Computed values

MACE-MPA-0 (machine-learned potential) run on NiRuCoSi6 in P3m1 finished: lowest optical phonon at the zone centre (negative if imaginary) = 71.75 cm⁻¹
HSE06+D3 run on GeH3Cl in Cmc21 finished: lowest optical phonon at the zone centre (negative if imaginary) = 44.53 cm⁻¹